{"compound": "NH2/H-terminated Si(100)-(2×1) (one of each per dimer, all NH2 on the same side of the dimer row)", "system": "band of the antisymmetric Mo-O stretch of O bonded to Mo (one mode per cell) at the reacting site after the step N-H* + MoO2Cl2 → N-MoO2Cl* + HCl, 1.2 nm² supercell", "method": "rev-vdW-DF2", "remark": "the product may have lower forms", "harmonic wavenumber [cm-1]": 929}
{"compound": "amorphous SiO2 surface carrying 4.1 × 10¹⁴ OH/cm²", "system": "band of the Si-O stretch of OH bonded to Si (mixed with the bend of OH bonded to Si; one mode per cell) at the reacting site after the step O-H* + Si(nPr)Cl3 → O-Si(nPr)Cl2* + HCl, 1.5 nm² supercell", "method": "DFT (PBEsol)", "remark": "such values missed their lab check in r2SCAN+rVV10; one small patch, and a learned potential made the glass; the product may have lower forms", "harmonic wavenumber [cm-1]": 899}